Simulation summary

We ran HSE06 on an O vacancy (charge +1; the missing O was bonded to 3 In and 1 Ga; nearest metals In at 1.7 Å, Ga at 2.0 Å, In at 2.5 Å, In at 2.5 Å and Zn at 3.3 Å) in low-density amorphous InGaZnO₄ (5.53 g/cm³) (remark: not checked against measurements; a learned potential made the glass) and found that its energy with respect to the mean of the two adjacent charge states (positive means this state is never stable) is 0.67 eV.